First-principles data

HSE06 hybrid DFT predicts that a missing O atom near the interface of noncrystalline Al2O3 with the β-Ga2O3(-201) surface (a-Al2O3 side, 1.9 Å from interface 2, site with 3 Al nearest neighbors) (remark: one site in one model; one charge is only metastable; a lower structure may be missing; this method missed its lab check) has a thermodynamic transition level ε(+2/+1) relative to the β-Ga2O3 VBM of 5.25 eV, a transition level below conduction band of β-Ga2O3 (+2/+1) of -1.06 eV, an E(+2/+1) − EV, with EV of amorphous Al2O3 of 4.54 eV, a trap depth below the conduction band of amorphous Al2O3, +2/+1 transition of 0.90 eV, a thermodynamic transition level ε(+2/0) relative to the β-Ga2O3 VBM of 4.61 eV and a transition level below conduction band of β-Ga2O3 (+2/0) of -0.42 eV.
CCSD(T)//ωB97X-D3(BJ) predicts that dissociative electron capture by gaseous SiHFCl to give SiFCl⁻ and atomic hydrogen (remark: not checked against measurements) has a thermochemical threshold at 0 K of 1.13 eV.
CCSD(T)//ωB97X-D3(BJ) predicts that dissociative electron capture by gaseous BHI2 to give BI2⁻ and atomic hydrogen (remark: not checked against measurements) has a thermochemical threshold at 0 K of 2.32 eV.
HSE06 (relaxed in HSE06) gives self-trapped holes (peroxide, charge state +2) in amorphous In-Zn-O (In:Zn = 2:1) (on atoms at most a few Å from an O site at the VB maximum, starting bond distances to Zn/Zn/In = 1.88/1.90/2.05 Å, EC − EF = 0, ref. perfect film) (remark: a learned potential made the glass; not checked against measurements, and a related check on crystals missed; one site in one model) a formation energy of the defect in the +2 charge state of 2.13 eV.
RPBE//rev-vdW-DF2 gives SiI2CH3* → CH3* + SiI2* on Si-terminated PtSi(011) (lattice parameters b < a < c) an activation energy from the adsorbed reactant of 1.52 eV.
ωB97X-D3(BJ) predicts that the product adduct of the vapor-phase abstraction step RuCl4 + H → RuCl3 + HCl (spin doublet) (remark: spin-contaminated) has a Ru-Cl internuclear distance for the bond broken in going from reactants to products of 2.47 Å, a Ru-Cl MBO (bond broken on reaction) of 0.46, a d(H–Cl) for the bond formed by the reaction of 1.30 Å and a Mayer bond order of the H–Cl bond formed in the reaction of 0.91.
transition-state theory on rev-vdW-DF2//r²SCAN+rVV10 predicts that the reaction Hf(NMe2)4 → C8H23HfN4* + H* (by C-H scission; Hf(NMe2)4 = tetrakis(dimethylamido)hafnium) at a full inhibitor layer of N,N-dimethylaniline (bound by PhNMe2 → C8H10N* + ½ H2; 2.0 per nm²) on clean W(110) surface (1.48 nm² supercell, gas pressure 10 Pa) (remark: not checked against measurements; with estimated vibrations) has an Arrhenius activation energy of the reaction from the adsorbed state at 250 °C of 1.28 eV, a log10 of the rate constant from the adsorbed state in s⁻¹ at 250 °C of -3.8, a log10 of the back-reaction rate constant in s⁻¹ at 250 °C of 5.3 and a lg of the reactive collision probability at the surface at 250 °C of -16.7.
B2GP-PLYP-D3(BJ)//ωB97X-D3(BJ) predicts that the dissociation of NiOBr into NiO and Br in the gas phase (remark: not checked against measurements; spin-contaminated) has a dissociation energy at 0 K of 3.21 eV.
HSE06 hybrid DFT predicts that a defect pair of O on the N site and a N-site vacancy in sinoite (Si2N2O) (charge +1, spin 1/2, about C1 symmetry, nucleus: Si with 1 O at 1.62 Å and 3 N at 1.71 to 1.73 Å, 3.0 Å from the atom with the most spin) (remark: this charge is never the stable one) has a Voronoi spin population of the atom of 0.007 electrons, a s contribution to the site's PAW-sphere spin magnetisation of 0.002 electrons, an integrated p spin density inside the atomic PAW sphere of 0.004 electrons and a d-orbital spin population in the atom's PAW sphere of 0.001 electrons.
ωB97M-V//ωB97X-D3(BJ) gives gaseous AlH(NCO) (name: hydrido(isocyanato)aluminium) a proportion of Al 3p character in the vertically ionised molecular orbital of 37 %, a proportion of Al 3s character in the vertically ionised molecular orbital of 34 %, a proportion of H 1s character in the vertically ionised molecular orbital of 13 %, a proportion of N 2p character in the vertically ionised molecular orbital of 4 %, a weight of the vertical-ionisation hole orbital outside the span of the occupied free-atom shells of 6 % and an RMS radius of the orbital vacated by vertical ionization of 1.8 Å.
r2SCAN meta-GGA gives polar orthorhombic (Pca21) HfO2 with Sr on 3.12% of the cation sites and compensating vacancies on 1.56% of the O sites (clamped to the polar phase's (111) plane at 0% biaxial strain, in its own lowest orientation, one quasi-random Hf31SrO63 cell) (remark: not checked against measurements) a ΔE vs. polar Pca21 film of 0.0 meV per formula unit.
HSE06 hybrid DFT predicts that Hg on the Si site in zinc-blende SiGe (space group F-43m) (atomically ordered alloy, net magnetization 1 μB/cell (q = -1), 0 μB/cell (q = -2)) has a configuration-coordinate difference ΔQ between the q = -1 and q = -2 equilibrium geometries of 2.06 amu^½ Å and a max. atomic displacement, -1/-2 of 0.09 Å.
HSE06 on r²SCAN geometries gives an O atom (bonded to 3 In and 1 Zn; 2.54 Å from the defect) at an O vacancy (charge 0; the missing O was bonded to 2 In and 2 Zn; nearest metals In at 1.7 Å, Zn at 1.9 Å, In at 2.1 Å, Zn at 2.1 Å and Ga at 3.4 Å) in amorphous InGaZnO4 of low density (5.24 g/cm³) (remark: such values missed their lab check; a learned potential made the glass) a ¹⁷O NMR quadrupolar coupling parameter C_Q of 2.37 MHz.
HSE06 hybrid DFT gives MoTaN (space group P4/nmm) (r2SCAN-optimized geometry) (remark: the lattice has imaginary phonons at 295 K in one or more functionals) a G/A (ballistic) across (001) of 0.194 ×10¹⁵ S/m², a G/A (ballistic) across (100) of 0.723 ×10¹⁵ S/m², a G/A (ballistic) across (110) of 0.632 ×10¹⁵ S/m², a G/A (ballistic) across (101) of 0.674 ×10¹⁵ S/m² and a G/A (ballistic) across (111) of 0.614 ×10¹⁵ S/m².
rev-vdW-DF2 predicts that the reaction Ru(cyclo[CH2CHCHCHCHCH])* → Ru* + cyclo[CH2CHCHCHCHCH]* on Ru(10-11) (remark: this method missed its lab check; the barrier may be too low, as DFT didn't follow the whole path) has an activation energy from the adsorbed reactant of 0.59 eV.
transition-state theory on rev-vdW-DF2//r²SCAN+rVV10 predicts that the reaction C3H7O* → C3H6 + O* + H* at a full inhibitor layer of isopropanol (bound by iPrOH + OH* → C3H7O* + H2O; 5.0 per nm²) on amorphous HfO2 with 6.7 OH/nm² (in-plane cell area 1.19 nm²) (remark: r2SCAN+rVV10 missed its lab check on layers' densities and losses; a lower path may exist; one patch of a glass that a learned potential made; the loss may only thin the layer; with estimated vibrations) has a lg(r_net / s⁻¹) per site, competing pathways excluded, T = 150 °C of -7.0, a lg(r_net / s⁻¹) per site, competing pathways excluded, T = 250 °C of -3.1, a lg(r_net / s⁻¹) per site, competing pathways excluded, T = 350 °C of -0.5 and a lg(r_net / s⁻¹) per site, competing pathways excluded, T = 450 °C of 1.4.
ωB97M-V without VV10//ωB97X-D3(BJ) predicts that gaseous GaMe2Et (name: ethyldimethylgallium) (remark: not checked against measurements) has a mean static electronic polarizability volume α′ of 12.1 Å³.
ωB97M(2) with measured sublimation enthalpies and rev-vdW-DF2's formation energy of the solid gives the reaction Ni(acac)2(g) + 2 SiH3N(CH3)2(g) → NiSi2(s) + 2 CH3C(O)CHCCH2(g) + 2 CH3NCH2(g) + 3 H2(g) + 2 H2O(g) (acac: acetylacetonate) (remark: the same calculation in ωB97M-V missed its lab check) a reaction enthalpy ΔH at T = 298 K of 5.09 eV.
r2SCAN meta-GGA predicts that Mg on Hf's site next to a vacancy of O in HfZrO4 (space group Pc) (polar orthorhombic phase, Hf and Zr in alternate (001) planes, charge 0, on the O site with 2 Hf at 2.04 to 2.13 Å and 1 Zr at 2.17 Å) (remark: such values missed their lab check) has an O 1s XPS binding energy shift from the pristine host (initial-state approximation, one atom 3.1 Å away from the defect center) of 0.15 eV, an O 1s binding energy shift from the defect-free crystal in the initial-state approximation, for one atom 3.2 Å from the defect centre (lower value of 2 site types at this distance) of -0.35 eV, an initial-state O 1s core-level binding energy shift relative to the pristine crystal for an atom 3.2 Å from the defect center (higher value of 2 inequivalent site types at that distance) of 0.01 eV, an O 1s binding energy shift from the defect-free crystal in the initial-state approximation, for one atom 3.4 Å from the defect centre (lower value of 2 site types at this distance) of 0.09 eV, an initial-state O 1s core-level binding energy shift relative to the pristine crystal for an atom 3.4 Å from the defect center (higher value of 2 inequivalent site types at that distance) of 0.40 eV and an O 1s XPS binding energy shift from the pristine host (initial-state approximation, one atom 3.6 Å away from the defect center) of 0.01 eV.
HISS gives the N_O defect in amorphous Ga2O3 (fourfold oxygen site, Ga–O bonds of 1.86, 1.94, 2.05 and 2.08 Å before substitution, εF at the CBM, ½N2 and ½O2 as references) (remark: a learned potential made the glass; not checked against measurements, and a related check on crystals missed; a single hole may be bound too weakly; one site in one model) a formation energy of the defect in the 0 charge state of 4.85 eV.
transition-state theory on RPBE//r²SCAN+rVV10 predicts that the reaction AsH2* + H* → AsH* + H2(g) (elimination from an adsorbed fragment; the group's H leaves with the other site's H) at two neighbouring rebonded atoms at a step's foot (Si-AsH2 and Si-H) on stepped Si(001)-(2×1) with rebonded SB steps, H-terminated except at the reaction site (in-plane supercell area 4.73 nm²) (remark: not checked against measurements; a spin crossing wasn't calculated) has a log10(k/s⁻¹) at 400 °C of -0.2, a log10(k/s⁻¹) at 600 °C of 3.2, a log10(k/s⁻¹) at 800 °C of 5.3 and a log10(k/s⁻¹) at 1000 °C of 6.8.
B2GP-PLYP-D3(BJ)//ωB97X-D3(BJ) predicts that dissociative electron attachment to gas-phase WCl4(OH) forming OH⁻ and WCl4 (remark: not checked against measurements) has a thermochemical threshold at 0 K of 1.87 eV.
LAK ΔSCF on r²SCAN geometries gives the nearest metal to an H on metal at interstitial H (charge -1) in a-InGaZnO (In:Ga:Zn = 1:2:1) (remark: not checked against measurements; a learned potential made the glass; most sites include a lasting rearrangement of the glass; most sites probably have a lower form) a 1σ width of the Ga 2p core-level shift (CLS) distribution for the 5 sites where that species is Ga of 0.32 eV and a 1σ width of the Zn 2p core-level shift (CLS) distribution for the 8 sites where that species is Zn of 0.26 eV.
DD-PBE0 + transition-state theory with r²SCAN prefactors gives oxygen vacancy in amorphous In–Zn–O (In:Zn = 1:2) (simulation cell of 156 atoms, sample ID 4) (remark: a learned potential made the glass; not checked against measurements) a log₁₀ Dq (cm² s⁻¹), q = +2, at 100 °C of -16.8, a log₁₀ Dq (cm² s⁻¹), q = +2, at 200 °C of -13.7, a log₁₀ Dq (cm² s⁻¹), q = +2, at 300 °C of -11.8 and a log₁₀ Dq (cm² s⁻¹), q = +2, at 400 °C of -10.5.